formula	symmetry	theory	result
Al$_2$Li$_3$	R$\bar{3}$m	r²SCAN	(1/ρ)(dρ/dT) at room temperature 0.40 % per K; ρ(77 K) 1.0 μΩ cm; 300 K resistivity of a 8 nm line along the most conductive of the three axes 28 μΩ cm; current-weighted electron mean free path at room temperature 17 nm; Drude relaxation time at room temperature 16 fs; electron thermal conductivity k$_e$ at room temperature (WF law) 69 W/m-K
TaPt3	Pmmn	r²SCAN	(1/ρ)(dρ/dT) at room temperature 0.35 % per K; ρ(77 K) 6.2 μΩ cm; 300 K resistivity of a 8 nm line along the most conductive of the three axes 40 μΩ cm; current-weighted electron mean free path at room temperature 6.4 nm; Drude relaxation time at room temperature 10 fs; electron thermal conductivity k$_e$ at room temperature (WF law) 22 W/m-K
PaAs	Fm-3m	PBEsol+SOC	(1/ρ)(dρ/dT) at room temperature 0.35 % per K; ρ(77 K) 2.5 μΩ cm; 300 K resistivity of a 8 nm line along the most conductive of the three axes 25 μΩ cm; current-weighted electron mean free path at room temperature 15 nm; Drude relaxation time at room temperature 59 fs; electron thermal conductivity k$_e$ at room temperature (WF law) 53 W/m-K
PZr$_3$	P4$_2$/n	GGA-PBEsol	(1/ρ)(dρ/dT) at room temperature 0.37 % per K; ρ(77 K) 29 μΩ cm; 300 K resistivity of a 8 nm line along the most conductive of the three axes 230 μΩ cm; current-weighted electron mean free path at room temperature 1.8 nm; Drude relaxation time at room temperature 9.0 fs; electron thermal conductivity k$_e$ at room temperature (WF law) 3.7 W/m-K
Sc3Se2S2	C2/m	r²SCAN	(1/ρ)(dρ/dT) at room temperature 0.38 % per K; ρ(77 K) 3.8 μΩ cm; 300 K resistivity of a 8 nm line along the most conductive of the three axes 45 μΩ cm; current-weighted electron mean free path at room temperature 8.8 nm; Drude relaxation time at room temperature 15 fs; electron thermal conductivity k$_e$ at room temperature (WF law) 22 W/m-K
NiPd$_2$Zn$_3$	P4/mmm	r²SCAN	(1/ρ)(dρ/dT) at room temperature 0.35 % per K; ρ(77 K) 1.0 μΩ cm; 300 K resistivity of a 8 nm line along the most conductive of the three axes 16 μΩ cm; current-weighted electron mean free path at room temperature 22 nm; Drude relaxation time at room temperature 20 fs; electron thermal conductivity k$_e$ at room temperature (WF law) 120 W/m-K
Cu$_2$Ge$_2$Y	I4/mmm	r²SCAN	(1/ρ)(dρ/dT) at room temperature 0.36 % per K; ρ(77 K) 2.3 μΩ cm; 300 K resistivity of a 8 nm line along the most conductive of the three axes 37 μΩ cm; current-weighted electron mean free path at room temperature 15 nm; Drude relaxation time at room temperature 16 fs; electron thermal conductivity k$_e$ at room temperature (WF law) 53 W/m-K
C15 Pd$_2$Sr	-	r²SCAN	(1/ρ)(dρ/dT) at room temperature 0.35 % per K; ρ(77 K) 3.7 μΩ cm; 300 K resistivity of a 8 nm line along the most conductive of the three axes 56 μΩ cm; current-weighted electron mean free path at room temperature 23 nm; Drude relaxation time at room temperature 31 fs; electron thermal conductivity k$_e$ at room temperature (WF law) 39 W/m-K
hexagonal nickel nitride	-	r²SCAN	(1/ρ)(dρ/dT) at room temperature 0.39 % per K; ρ(77 K) 3.7 μΩ cm; 300 K resistivity of a 8 nm line along the most conductive of the three axes 24 μΩ cm; current-weighted electron mean free path at room temperature 6.2 nm; Drude relaxation time at room temperature 19 fs; electron thermal conductivity k$_e$ at room temperature (WF law) 26 W/m-K
CaGa$_2$	P6$_3$/mmc	r²SCAN	(1/ρ)(dρ/dT) at room temperature 0.36 % per K; ρ(77 K) 4.9 μΩ cm; current-weighted electron mean free path at room temperature 32 nm; Drude relaxation time at room temperature 42 fs; electron thermal conductivity k$_e$ at room temperature (WF law) 23 W/m-K; ħω_p 1.9 eV
Mo$_3$Nb$_2$Ta	P4/mmm	PBEsol+SOC	(1/ρ)(dρ/dT) at room temperature 0.38 % per K; ρ(77 K) 0.55 μΩ cm; 300 K resistivity of a 8 nm line along the most conductive of the three axes 13 μΩ cm; current-weighted electron mean free path at room temperature 16 nm; Drude relaxation time at room temperature 17 fs; electron thermal conductivity k$_e$ at room temperature (WF law) 160 W/m-K
BaSiZn	P6$_3$/mmc	r²SCAN	(1/ρ)(dρ/dT) at room temperature 0.37 % per K; ρ(77 K) 9.4 μΩ cm; 300 K resistivity of a 8 nm line along the most conductive of the three axes 87 μΩ cm; current-weighted electron mean free path at room temperature 9.9 nm; Drude relaxation time at room temperature 19 fs; electron thermal conductivity k$_e$ at room temperature (WF law) 12 W/m-K
Ca$_2$Ni$_{12}$P$_7$	P$\bar{6}$	r²SCAN	(1/ρ)(dρ/dT) at room temperature 0.38 % per K; ρ(77 K) 14 μΩ cm; 300 K resistivity of a 8 nm line along the most conductive of the three axes 58 μΩ cm; current-weighted electron mean free path at room temperature 2.0 nm; Drude relaxation time at room temperature 8.0 fs; electron thermal conductivity k$_e$ at room temperature (WF law) 7.7 W/m-K
IrLi$_2$Si$_3$	P6$_3$/mmc	r²SCAN	(1/ρ)(dρ/dT) at room temperature 0.40 % per K; ρ(77 K) 3.5 μΩ cm; current-weighted electron mean free path at room temperature 5.9 nm; Drude relaxation time at room temperature 8.5 fs; electron thermal conductivity k$_e$ at room temperature (WF law) 23 W/m-K; ħω_p 4.2 eV
rock-salt hafnium carbide	-	PBEsol+SOC	(1/ρ)(dρ/dT) at room temperature 0.51 % per K; ρ(77 K) 1.1 μΩ cm; 300 K resistivity of a 8 nm line along the most conductive of the three axes 45 μΩ cm; current-weighted electron mean free path at room temperature 25 nm; Drude relaxation time at room temperature 30 fs; electron thermal conductivity k$_e$ at room temperature (WF law) 48 W/m-K
Ti8C5	R-3m	r²SCAN	(1/ρ)(dρ/dT) at room temperature 0.48 % per K; ρ(77 K) 2.3 μΩ cm; 300 K resistivity of a 8 nm line along the most conductive of the three axes 79 μΩ cm; current-weighted electron mean free path at room temperature 9.5 nm; Drude relaxation time at room temperature 30 fs; electron thermal conductivity k$_e$ at room temperature (WF law) 17 W/m-K
Hf2GaN	P63/mmc	PBEsol+SOC	(1/ρ)(dρ/dT) at room temperature 0.38 % per K; ρ(77 K) 3.9 μΩ cm; 300 K resistivity of a 8 nm line along the most conductive of the three axes 37 μΩ cm; current-weighted electron mean free path at room temperature 7.9 nm; Drude relaxation time at room temperature 13 fs; electron thermal conductivity k$_e$ at room temperature (WF law) 30 W/m-K
ullmannite-type PdSbTe	-	PBEsol+SOC	(1/ρ)(dρ/dT) at room temperature 0.35 % per K; ρ(77 K) 6.0 μΩ cm; 300 K resistivity of a 8 nm line along the most conductive of the three axes 63 μΩ cm; current-weighted electron mean free path at room temperature 7.3 nm; Drude relaxation time at room temperature 11 fs; electron thermal conductivity k$_e$ at room temperature (WF law) 24 W/m-K
Ni2HfGa	Fm-3m	r²SCAN	(1/ρ)(dρ/dT) at room temperature 0.34 % per K; ρ(77 K) 12 μΩ cm; 300 K resistivity of a 8 nm line along the most conductive of the three axes 67 μΩ cm; current-weighted electron mean free path at room temperature 2.0 nm; Drude relaxation time at room temperature 4.3 fs; electron thermal conductivity k$_e$ at room temperature (WF law) 12 W/m-K
L11 CuPt	R$\bar{3}$m	PBEsol+SOC	(1/ρ)(dρ/dT) at room temperature 0.36 % per K; ρ(77 K) 0.68 μΩ cm; 300 K resistivity of a 8 nm line along the most conductive of the three axes 8.3 μΩ cm; current-weighted electron mean free path at room temperature 24 nm; Drude relaxation time at room temperature 29 fs; electron thermal conductivity k$_e$ at room temperature (WF law) 180 W/m-K
Hf$_2$Zn	I4/mmm	r²SCAN	(1/ρ)(dρ/dT) at room temperature 0.35 % per K; ρ(77 K) 5.9 μΩ cm; 300 K resistivity of a 8 nm line along the most conductive of the three axes 38 μΩ cm; current-weighted electron mean free path at room temperature 4.5 nm; Drude relaxation time at room temperature 8.4 fs; electron thermal conductivity k$_e$ at room temperature (WF law) 23 W/m-K
AlHf$_2$N MAX phase	-	r²SCAN	(1/ρ)(dρ/dT) at room temperature 0.40 % per K; ρ(77 K) 2.2 μΩ cm; 300 K resistivity of a 8 nm line along the most conductive of the three axes 30 μΩ cm; current-weighted electron mean free path at room temperature 8.7 nm; Drude relaxation time at room temperature 14 fs; electron thermal conductivity k$_e$ at room temperature (WF law) 40 W/m-K
Ba$_5$Ga$_5$Sn	P$\bar{6}$m2	PBEsol+SOC	(1/ρ)(dρ/dT) at room temperature 0.34 % per K; ρ(77 K) 20 μΩ cm; 300 K resistivity of a 8 nm line along the most conductive of the three axes 110 μΩ cm; current-weighted electron mean free path at room temperature 5.4 nm; Drude relaxation time at room temperature 8.6 fs; electron thermal conductivity k$_e$ at room temperature (WF law) 7.8 W/m-K
carrollite (copper cobalt sulfide)	-	r²SCAN	(1/ρ)(dρ/dT) at room temperature 0.40 % per K; ρ(77 K) 10 μΩ cm; 300 K resistivity of a 8 nm line along the most conductive of the three axes 110 μΩ cm; current-weighted electron mean free path at room temperature 2.4 nm; Drude relaxation time at room temperature 7.9 fs; electron thermal conductivity k$_e$ at room temperature (WF law) 7.9 W/m-K